First-principles data

Compound, Symmetry, Theory, Computed Eg^dir [eV], Orientationally averaged effective hole mass (harmonic average) [m_e], G_Hill [GPa], Modulus of elasticity (Hill average) [GPa], Poisson's ratio (Voigt–Reuss–Hill average), Aggregate compressional wave velocity VP [km s⁻¹]
LaAlSeS, No. 6, HISS, 1.663, 0.331, 41.47, 103.2, 0.244, 5.015